According to B2GP-PLYP-D3(BJ)//ωB97X-D3(BJ), the gas-phase dissociative electron attachment e⁻ + InMe2(NHtBu) → InMe2 + NHtBu⁻ (remark: not checked against measurements) has a thermodynamic threshold energy at 0 K of 2.32 eV.
According to rev-vdW-DF2, N in place of one Si atom in the top plane of the Si-terminated MnP-type RhSi(011) surface (indexed with b < a < c, N off-site after relaxation) (remark: metastable, as the impurity lies lower away from the site) has a signed vertical distance of N above the clean slab's top atoms of -0.12 angstrom, a distance of N from the ideal lattice position of 0.95 angstrom, a distance from the nitrogen atom to its nearest silicon neighbor of 1.81 angstrom, a distance from the nitrogen atom to its nearest rhodium neighbor of 2.02 angstrom, a partial charge on N from Bader analysis of -1.18 e and a largest shift in a host atom's position of 0.16 angstrom.
According to r2SCAN with HSE06 band edges, interstitial Ag in zinc-blende AlAs (F-43m) (remark: a lower state may be missing) has a maximum stable charge state of 1 e and a lowest value of q among the stable charge states of 0.00 e.
At the harmonic transition-state theory on rev-vdW-DF2 level, the reaction Mo((CH3)3CNH)(NH)* → Mo(NH)* + (CH3)3CNH* on Mo/N-terminated β-Mo2N(001) (remark: this method missed its lab check on barriers; the program warned about an electronic state; no saddle was found on the path) shows a log10 of the reverse rate constant in s⁻¹ at 300 °C, per site at unit coverages of 12.6.
According to PBEsol + Landauer transport, a contact between two (001) faces of CoSi in the B20 structure with 7.8 fluorine atoms per square nanometer in between (stacking from bottom to top, close-packed rows parallel) (remark: the same calculation in r2SCAN missed its lab check on sharp joins of pure metals; an idealized interface; sensitive to the cell, as the crystal has few channels; its magnetic state is unsure) has a specific resistance for spin-up electrons of 114 fΩ m² and a specific resistance of the spin-down channel of 100 fΩ m².
According to r2SCAN with semicore states, an O atom (bonded to 2 In and 1 Ga at 1.94 to 2.07 Å) in non-crystalline In–Ga–Zn oxide with [In]:[Ga]:[Zn] = 3:2:1 (defect-free quenched configuration #2) (remark: such values missed their lab check; a learned potential made the glass) has a NQCC C_Q for ¹⁷O of 5.84 MHz.
According to rev-vdW-DF2, CH3CHCH on δ-Ni2Si(100), Ni-terminated, in the b < a < c axis setting has a shortest C–Si bond length between adsorbate and surface of 1.89 angstrom, a shortest C–Ni bond length between adsorbate and surface of 2.04 angstrom, an internal C-H bond length of the adsorbate of 1.10 angstrom and a longest carbon-carbon bond length in the adsorbate of 1.50 angstrom.
At the PBEsol level, Li on Ru's site in hcp Ru (P63/mmc) (remark: this method missed its lab check) shows a relaxation volume of -1.3 Å3, a dE_f/dε for biaxial strain in the (001) plane, tension positive of 62 meV/% and a dE_f/dε (uniaxial stress ∥ [100], tensile ε > 0) of 23 meV/%.
At the PBEsol on r2SCAN+rVV10 geometries level, a polar o-phase (Pca21) ZrO2 (111) film with 5 layers of metal ions and vacuum on both sides (polar axis [001], H2O-covered surfaces (2 H2O/46 Å² each)) (remark: not checked against measurements) shows a ΔE_bulk of the parent phase relative to the m-phase (P21/c) of 52.3 meV per cation.
According to ωB97M-V/SMD//B3LYP-D4, the aqueous cleavage of the Si-Si bond of Si(AsH2)(SiH3)(OH)-SiH3 (a cluster model of silicon with arsenic) by OH⁻ (3 further explicit waters, etchant at 1 mol/L, associative path) (remark: this method missed its lab check) has a G(reactant complex) − G(separated reactants) at 25 °C of -13.7 kJ/mol, a ΔG of TS1 for Si-O bond formation at 25 °C with respect to the separate reactants of 40.9 kJ/mol, a ΔG of the first intermediate (adduct) vs. separated reactants at 25 °C of 1.5 kJ/mol, a G(TS2) − G(separated reactants) for the Si–Si bond-breaking step at 25 °C of 20.9 kJ/mol, a Gibbs free energy change at 25 °C from the separated reactants to the second intermediate, with the bond broken and a new group bonded to the central atom of -2.1 kJ/mol and a ΔG(TS3, H transfer) vs. separated reactants at 25 °C of -1.5 kJ/mol.
At the r2SCAN-D4//ωB97X-D3(BJ) level, the gas-phase dissociative ionization e⁻ + AlMe3(AsH3) → AlMe2(AsH3) + CH3⁺ + 2 e⁻ (remark: not checked against measurements) shows a thermodynamic threshold energy at 0 K of 13.37 eV.
According to r2SCAN-D4/SMD//B3LYP-D4, the aqueous cleavage of the Si-O bond of Si(OH)2-O in the ring Si(OH)2O(Si(OH)2O) (a cluster model of strained SiO2) by F⁻ (plus 3 explicit H2O, etchant conc. 1 M, proceeding associatively) (remark: this method missed its lab check) has a ΔG‡ at 25 °C (maximum rise in G from the reactants or any prior minimum) of 22.6 kJ/mol and a decadic logarithm of the Eyring–Polanyi rate per bond in s⁻¹ at 25 °C with etchant at 1 mol dm⁻³ of 8.8.
According to r2SCAN+rVV10, single Rh atom on S-deficient freestanding monolayer 1H-WS2, two neighbouring S atoms removed from the top surface (at the saddle point for penetration through the sheet) has a sheet distortion energy (E_dist) of 5.07 eV.
According to HSE06 on r2SCAN geometries, the recoil ejection of SiF from the surface of F-passivated 2×1 Si(100) surface with each dimer atom capped by a single F (kick 25° from the outward normal at a random open azimuth to the group SiF as a whole, which has 3 Si-Si bonds to the surface and whose Si lies 1.51 Å below the highest atom, 1.18 nm² cell at 0 K) (remark: the same calculation in r2SCAN missed its lab check on differences between elements' cohesive energies) has an energy cost of removing a neutral SiF group with both fragment and surface held rigid of 6.29 eV.
According to HSE06 on r2SCAN geometries, a Zn atom (neighbours O at 1.88, 1.93, 1.98 and 2.32 Å; nearest metal In at 2.80 Å; 4.78 Å from the defect) at an O vacancy holding one H (charge 0; as H on metal; the missing O was bonded to 2 In and 2 Zn; nearest metals Zn at 1.7 Å, Zn at 1.7 Å, In at 2.7 Å, Ga at 3.0 Å and In at 3.2 Å) in amorphous InGaZnO4 quenched at 270 K/ps (remark: a learned potential made the glass; the structure isn't a minimum in HSE06; it may ionize in a larger cell; this form is never the stable one in HSE06) has a s contribution to the local spin moment in the PAW sphere of 0.002 electrons, a p-electron spin moment of the atom within its PAW sphere of 0.017 electrons and a d spin density integrated over the atom's PAW sphere of 0.023 electrons.
At the HISS level, interstitial H near the amorphous-SiO2-on-amorphous-InGaZnO4 interface (model 2) (depth of 0.4 Å in amorphous SiO2 from interface 2, 1 O neighbor(s) in charge state +1, 1 Zn neighbor(s) in charge state -1, E_F = E_VBM of a-InGaZnO4, referenced to molecular H2) (remark: one site in one model; the H stays a proton, with its electrons on the stack's own atoms; not checked against measurements) shows a formation energy for a defect charge of 0 of 1.49 eV.
At the CCSD(T)//ωB97X-D3(BJ) level, the gas-phase dissociative ionization e⁻ + MoCl(PMe3) → MoCl⁺ + PMe3 + 2 e⁻ (remark: not checked against measurements) shows a thermodynamic threshold energy at 0 K of 9.86 eV.
According to transition-state theory on HSE06-D3(BJ)//r2SCAN+rVV10, the reaction SiMe3(NMe2) → SiC5H15N(H)* (in which the surface's O-H bond parts, with what it took from the surface in brackets; SiMe3(NMe2) = (dimethylamino)trimethylsilane) on GaN(0001) surface terminated by OH on three quarters of the top Ga and by H2O on the remaining quarter (surface cell area 1.05 nm², p = 10 Pa) (remark: r2SCAN+rVV10 missed its lab check on sticking probabilities; no saddle was found; the polar slab has an unscreened field; the product can fall back, so it assumes a further step that takes 1 s; the slab has a lower form) has a log10 of the net rate per site in s⁻¹ at 150 °C, for this reaction in the absence of competing ones of -5.8, a log10 of the net rate per site in s⁻¹ at 250 °C, for this reaction in the absence of competing ones of -7.4, a log10 of the net rate per site in s⁻¹ at 350 °C, for this reaction in the absence of competing ones of -8.5 and a log10 of the net rate per site in s⁻¹ at 450 °C, for this reaction in the absence of competing ones of -9.3.
According to harmonic transition-state theory on optB88-vdW//rev-vdW-DF2, the reaction Ti(CH3)2Cp2* → Ti(CH3)2(Cp)* + (Cp)* on Si-terminated C54-TiSi2(111) (remark: the same calculation in rev-vdW-DF2 missed its lab check on barriers; the surface itself rearranges; a much lower path may exist; DFT didn't follow the whole path) has a log10 of the reverse rate constant in s⁻¹ at 300 °C, per site at unit coverages of 3.4.
At the transition-state theory on HSE06-D3(BJ)//r2SCAN+rVV10 level, the reaction O-H* + Si2H6 → O-SiH2(SiH3)* + H2 (first ligand exchange) on amorphous SiO2 with 4.1 OH per nm² (1.45 nm² cell) (remark: r2SCAN+rVV10 missed its lab check on barriers; one patch of a glass that a learned potential made) shows a log10(r/s⁻¹) per free site from the gas at 1 Torr and 100 °C of -11.9, a log10(r/s⁻¹) per free site from the gas at 1 Torr and 200 °C of -9.3, a log10(r/s⁻¹) per free site from the gas at 1 Torr and 300 °C of -7.6, a log10(r/s⁻¹) per free site from the gas at 1 Torr and 400 °C of -6.3, a log10 of the rate constant (s⁻¹) for reaction from the adsorbed state at 100 °C of -9.9 and a log10 of the rate constant (s⁻¹) for reaction from the adsorbed state at 200 °C of -5.5.
At the ωB97M-V//PBE0-D3(BJ) level, the gas-phase reaction Ta(tBu)F4 → TaHF4 + Me2C=CH2 (remark: not checked against measurements) shows a single-step barrier height in enthalpy at 298 K of 132.5 kJ/mol, an activation Gibbs energy ΔG‡ at 298 K and 1 bar for a single step of 137 kJ/mol, an activation Gibbs energy ΔG‡ at 500 K and 1 bar for a single step of 140 kJ/mol and an activation Gibbs energy ΔG‡ at 700 K and 1 bar for a single step of 144 kJ/mol.
According to HSE06-D3(BJ)//r2SCAN+rVV10, the reaction Ru(tmm)(CO)3 → Ru(tmm)(CO)2* + CO (Ru(tmm)(CO)3 = tricarbonyl(trimethylenemethane)ruthenium) at a full inhibitor layer of bis(dimethylamino)dimethylsilane (bound by SiMe2(NMe2)2 + H* → SiC4H12N* + C2H7N; 1.4 per nm²), less one molecule per cell, on Cu2O(100) with 5.6 bridging OH per 100 Å² (model for the native oxide on copper) (in-plane cell area 1.43 nm²) (remark: not checked against measurements) has a reaction energy with the products still adsorbed, referenced to the separated reactants of 0.14 eV and a reaction energy from the separated reactants to the separated products of 0.32 eV.
At the r2SCAN+rVV10//rev-vdW-DF2 level, the CH3Cl/Mo(111) adsorption system (remark: the same calculation in rev-vdW-DF2 missed its lab check) shows an adsorption energy ΔE_ads (exothermic negative) of -0.70 eV and a formation energy referenced to gas-phase CH4, HCl and H2 of 0.24 eV.
According to r2SCAN, interstitial O in amorphous In-Ga oxide (In:Ga = 2:1) (at a site where it rests at charge 0 as a peroxide ion, with O bonded to In at 2.18 Å, In at 2.23 Å, In at 2.26 Å, and O bonded to In at 2.17 Å, In at 2.43 Å, In at 2.56 Å, Fermi level at the conduction band minimum, against ½O2) (remark: a learned potential made the glass; not checked against measurements, and a related check on crystals missed; one site in one model) has an energy of formation for charge state 0 of 0.94 eV and an energy of formation for charge state -2 of -0.31 eV.
At the B2GP-PLYP-D3(BJ)//ωB97X-D3(BJ) level, the gas-phase dissociative ionization e⁻ + Ni(CO)(CNMe) → Ni(CNMe)⁺ + CO + 2 e⁻ (CNMe: methyl isocyanide) (remark: not checked against measurements) shows a thermodynamic threshold energy at 0 K of 9.56 eV.
At the RPBE//r2SCAN+rVV10 level, initially bare Pt(110), after adsorbing 2.3 Cl per nm² (0.87 nm² cell) (remark: its electronic state is in doubt; r2SCAN+rVV10 missed its lab check on level shifts; r2SCAN+rVV10's magnetism here may be an artefact) shows a φ of 5.33 eV and a ΔΦ relative to the unmodified surface of 0.21 eV.
At the HSE06 on r2SCAN+rVV10 geometries level, Ti-doped polar orthorhombic Hf0.5Zr0.5O2 (Pca2₁) with Ti on 6.25% of cation sites (no applied stress, one quasirandom Hf15Zr15Ti2O64 supercell, single-domain homogeneous reversal, Pbcm-mediated, O crossing from one side of the cation planes to the other) (remark: not checked against measurements) shows an energy barrier for polarization reversal of 165.8 meV per formula unit.
According to PBE0-D3(BJ) on r2SCAN+rVV10 geometries, one Kr atom in fluorinated silicate glass (SiOF) containing 7 at.% F (Si36F8O68 cell) (remark: not checked against measurements; the glass is a bond-switching model) has an overall permeation barrier along the optimal minimum-energy path (MEP) through the glass, referenced to the isolated gas species (5-cell median) of 1.02 eV and a median E_a for diffusion (highest transition state on the easiest route through the glass vs. the most stable site, n = 5 cells) of 1.26 eV.
At the ωB97M-V/SMD//B3LYP-D4 level, the second transition state in the aqueous oxidation of the Ge-Si bond of Ge(OSiH3)3-SiH3 (a cluster model of SiGe under its native oxide) by peracetic acid (3 further explicit waters, etchant at 1 mol/L, multistep oxidation; at this point: Ge-Si breaks and H transfer) shows a WBI(Ge–Si_leaving) of 0.41, an intrinsic atomic orbital (IAO) charge on the Ge center of 1.00 e and an IAO-derived partial atomic charge on the Si being displaced of 0.83 e.
According to HSE06 on r2SCAN geometries, Li interstitial at the (111) coherent twin boundary in GaSb (F-43m) (rotation-type twin, total supercell charge +1) (remark: not checked against measurements) has a minimum segregation energy over sites in the planar fault, for the side of the polar fault on which the defect has the lower energy, negative if bound to the fault of -0.010 eV.
According to PBEsol on HSE06 geometries, a vacancy of Si in 3C-SiC (F-43m) (3C polytype, charge -1, spin 3/2, about Td symmetry, nucleus: Si with 4 C at 1.83 to 1.91 Å, 1.83 Å from the atom with the most spin, mean of 12 alike) (remark: the isotropic part lacks core polarization) has a ²⁹Si isotropic hyperfine coupling constant of 6.51 MHz and a ²⁹Si anisotropic HFCC A_aniso (A∥ = A_iso + 2A_aniso) of -0.19 MHz.
According to r2SCAN, interstitial C at the (211) twin boundary in θ-CuAl2 (one solute atom per 0.74 nm²) (remark: not checked against measurements) has an interstitial segregation energy from bulk CuAl2 at the lowest-energy segregation site (negative if exothermic) of -0.20 eV.